Al2PSb (I-42d); HSE06; calculated largest energy gap near the Fermi level: 1.802 eV; calculated energy gap between occupied and unoccupied states: 1.802 eV
L21 InAu2Th, (110) surface, t_film = 7.5 Å; PBEsol; E_surf: 1.18 J m⁻²
ZnBeSe2 (Pmc21); HSE06; length of lattice vector a: 3.806 angstrom; lattice parameter b: 6.660 angstrom; c lattice constant: 6.296 angstrom
MgBa2AsSb (Cmc21), (100) surface, t_film = 9.5 Å; SG4; EA: 2.64 eV
Sn4Ir4Sr3 (I-42m), neutral interstitial H atom (H_{i}), 33 atoms per supercell, pure elements as reference; r²SCAN; defect formation enthalpy ΔHf: -0.10 eV
In2Mg5Sr (Immm), neutral antisite In on the Mg sublattice (In_{Mg}) (9-fold site), 24 atoms per supercell, pure elements as reference; r2SCAN+D3(BJ) (remark: doubtful: it includes the strain energy of another functional's geometry); defect formation enthalpy ΔHf: -0.30 eV
Zn2Pd2Ca (I4/mmm), (100) surface, t_film = 4.1 Å; PET-OMat-S (machine-learned potential); E_surf: 0.84 J m⁻²
Cu5Pd2Rh (I4/mmm); LDA (remark: doubtful: it includes the strain energy of another functional's geometry); formation energy: 0.03 eV per atom
Al3Ru2 (I4/mmm); PBEsol+SOC; near-Fermi-level density of states (DOS, window half-width ≈ 0.4 eV): 0.346 states/eV per atom
Sr2Sb2O2S3 (C2/m), neutral native Sb interstitial (Sb_{i}), 27-atom host supercell; HSE06; max. displacement of host atoms: 0.956 angstrom
UAsS (I4/mmm), neutral S vacancy, 30-atom cell; r²SCAN; near-Fermi-level density of states (DOS, window half-width ≈ 0.4 eV): 0.789 states/eV per atom; near-EF spin polarization: 77.10 %; max. atomic spin moment ms: 2.466 Bohr magnetons
Y5Hf3As8 (R-3m), P substituting for As (next to 3 Hf and 3 Y), 1 in 16; r²SCAN; substitutional energy: -0.23 eV